DFT results

Within r²SCAN+rVV10, a single Co adatom on bare CoSi2(111), ending in a Si-Co-Si trilayer is found to have a distance to the nearest Si atom (at its lowest site) of 2.26 Å, a height above the clean surface's outermost atom (at its lowest site) of 0.63 Å, a Bader charge (at its lowest site) of 0.01 e and a magnitude of its Hirshfeld spin moment (at its lowest site) of 1.68 μB.
Within r²SCAN+rVV10, an isolated Co atom on bare Si(100) with tilted surface dimers in p(2×2) order is found to have a distance to the nearest Si atom (at the easiest hop's saddle) of 2.20 Å, a height above the clean surface's outermost atom (at the easiest hop's saddle) of 1.35 Å, a Bader charge (at the easiest hop's saddle) of 0.05 e and a magnitude of its Hirshfeld spin moment (at the easiest hop's saddle) of 2.22 μB.
Within r²SCAN+rVV10, a single Ir adatom at a B step (with a triangular microfacet), with Si in every second site of its edge, of Ir(111) (remark: the adatom is metastable, as it's lower once it enters or rearranges the surface; the added element's arrangement is assumed) is found to have a distance to the nearest Si atom (at the step's foot) of 2.26 Å, a Bader charge (at the step's foot) of -0.63 e and a magnitude of its Hirshfeld spin moment (at the step's foot) of 0.01 μB.
a lone Ag adatom on the bare (010) face of NiSi (space group No. 62 in the Pnma setting, b shortest) was studied in r²SCAN+rVV10 (remark: the thin slab distorts; the surface is metastable, as it has a lower form), where its distance to the nearest Si atom (at the easiest hop's saddle) equals 2.43 Å, its height above the clean surface's outermost atom (at the easiest hop's saddle) equals 1.66 Å, its Bader charge (at the easiest hop's saddle) equals -0.10 e and its magnitude of its Hirshfeld spin moment (at the easiest hop's saddle) equals 0.00 μB.
Within RPBE, a single Ru adatom on Co(0001) with Si in a quarter of its top layer (remark: the added element's arrangement is assumed) is found to have a distance to the nearest Si atom (at its lowest site) of 2.26 Å, a height above the clean surface's outermost atom (at its lowest site) of 1.61 Å, a Bader charge (at its lowest site) of -0.50 e and a magnitude of its Hirshfeld spin moment (at its lowest site) of 1.35 μB.
Within r²SCAN+rVV10, a single Mo adatom on the Ta(110) surface whose outermost layer is one-quarter Si (remark: the added element's arrangement is assumed) is found to have a distance to the nearest Si atom (at its lowest site) of 2.42 Å, a height above the clean surface's outermost atom (at its lowest site) of 1.31 Å, a Bader charge (at its lowest site) of -0.50 e and a magnitude of its Hirshfeld spin moment (at its lowest site) of 0.00 μB.